DFT results

## Cd$_5$Hg$_2$STe$_6$ in Cm, (001) biaxial strain, ε = -1.2%
GW (G₀W₀@r²SCAN) results
calculated minimum direct band gap: 0.953 eV

## TiSnPtS$_6$ in R3, +2% biaxial (0001) strain at constant perpendicular cell length
rev-vdW-DF2 results
calculated minimum direct band gap: 0.758 eV

## In$_2$O$_3$ in C2/m, (001) biaxial strain, ε = -1.5%
hybrid DFT (HSE06) results
calculated minimum direct band gap: 2.263 eV
experiment: unstrained In2O3 (Ia-3): band gap 2.61 eV

## Li2AgAsI6 in R-3, at 2 GPa
hybrid DFT (HSE06) results
calculated minimum direct band gap: 2.774 eV
direction-averaged hole mass m$_h$ (harmonic mean): 0.541 mₑ

## ordered Hg$_{0.4}$Mg$_{0.6}$S$_{0.2}$Se$_{0.8}$ in R3m
DFT (r2SCAN) results
calculated minimum direct band gap: 0.534 eV

## 6H-ZnS in P63mc
DFT (r2SCAN) results
calculated minimum direct band gap: 2.756 eV
experiment: band gap 3.84 eV (6H)

## Ba$_2$Sc$_2$O$_5$ in P4/mmm, P = 20 GPa
SCAN results
calculated minimum direct band gap: 2.023 eV

## BeCdSiO$_4$ in I$\bar{4}$
hybrid DFT (HSE06) results
calculated minimum direct band gap: 5.324 eV
direction-averaged hole mass m$_h$ (harmonic mean): 1.775 mₑ
Voigt–Reuss–Hill shear modulus: 59.34 GPa
Hill Young's modulus E$_H$: 153.2 GPa
C11: 223.9 GPa
C12: 105.3 GPa

## GaAl$_2$B$_2$As$_5$ in R3m, lattice parameters set to InAl$_2$B$_2$As$_5$ values
hybrid DFT (HSE06) results
calculated minimum direct band gap: 0.923 eV

## Ga2AlB3N6 in P-62m
rev-vdW-DF2 results
calculated minimum direct band gap: 1.787 eV

## ordered PtS$_{0.2}$Se$_{1.6}$Te$_{0.2}$ in P3m1, +2% biaxial (0001) strain at constant perpendicular cell length
MN12-SX results
remark: doubtful
calculated minimum direct band gap: 0.873 eV

## BaAgPS$_4$ in I$\bar{4}$
DFT (r2SCAN) results
remark: doubtful: it relaxed to a cell whose proportions differ from the given one's by over 8%
calculated minimum direct band gap: 2.713 eV

## GaBN$_2$ in P$\bar{6}$m2
rev-vdW-DF2 results
calculated minimum direct band gap: 1.813 eV

## BrF$_5$ in Cmc2$_1$
DD-PBE0 results
calculated minimum direct band gap: 8.429 eV

## CSi$_7$ in I$\bar{4}$2m
HSE06@PBE results
calculated minimum direct band gap: 0.968 eV

## InGa$_3$Al$_2$As$_2$Sb$_4$ in P1, under uniaxial strain of +2% in the [010] direction, other dimensions fixed
DFT (r2SCAN) results
calculated minimum direct band gap: 0.499 eV